Formula & Symmetry & Theory & Result \\
\hline
PrNi$_{9}$In$_{2}$ & P4/mbm & r2SCAN meta-GGA & number of electrons in occupied 5p states per In atom 2.4; indium 5p band centre (filled states only, Fermi level at zero) -3.84 eV \\
LiPd$_{6}$Si$_{4}$ & P$\bar{6}$m2 & r2SCAN meta-GGA & N(E$_{F}$) 0.22 per eV per atom \\
Ni7SnAs2 & I4/mmm & r2SCAN meta-GGA & worst-axis resistivity scaling figure of merit ρ$_{0}$ × λ 27.5 ×10⁻¹⁶ Ω m² \\
PbPd$_{2}$O$_{4}$ & I4$_{1}$/a & r2SCAN meta-GGA & worst-axis resistivity scaling figure of merit ρ$_{0}$ × λ 47.5 ×10⁻¹⁶ Ω m² \\
Tl$_{4}$CeY$_{3}$S$_{8}$ & R$\bar{3}$m & r2SCAN+rVV10 & mean Bader basin volume V$_{Bader}$ of Tl 29.8 Å³; mean Bader basin volume V$_{Bader}$ of Ce 19.9 Å³; mean Bader basin volume V$_{Bader}$ of Y 14.6 Å³; mean Bader basin volume V$_{Bader}$ of S 29.8 Å³ \\
Y$_{6}$Bi$_{2}$Sb$_{3}$Te & C2/m & r2SCAN+rVV10 & V$_{zz}$ at the Bi nucleus 1.57 ×10²¹ V/m²; electric field gradient asymmetry η at the bismuth nucleus 0.19; Bi quadrupolar coupling constant C$_{Q}$ (absolute value) 16.1 MHz; highest zero-field quadrupole resonance frequency of the Bi nuclei 2.67 MHz; V$_{zz}$ at the Te nucleus -1.70 ×10²¹ V/m²; electric field gradient asymmetry η at the tellurium nucleus 0.63 \\
Sr2Ag2Au4Al & I4/mmm & r2SCAN meta-GGA & Sr-4d N(E$_{F}$) per eV per Sr atom 0.35; Ag-4d N(E$_{F}$) per eV per Ag atom 0.033; Au-5d N(E$_{F}$) per eV per Au atom 0.052; Al-3p N(E$_{F}$) per eV per Al atom 0.36 \\
Pd5Pt2Al & Pbam & r2SCAN meta-GGA & mean Bader basin volume V$_{Bader}$ of Pd 15.1 Å³; mean Bader basin volume V$_{Bader}$ of Pt 18.3 Å³; mean Bader basin volume V$_{Bader}$ of Al 6.0 Å³ \\